Task: estimate the band alignment (HSE06, as a correction to r2SCAN+rVV10) result for the (100) facet of rock-salt MgO (against: CdTe).
Answer: E_CBM − E_CBM(CdTe) for the most stable facet in HSE06 4.76 eV, hole barrier height Φ_h from CdTe (HSE06, most stable facet) 0.35 eV and HSE06 min(CBO, VBO) vs. CdTe 0.35 eV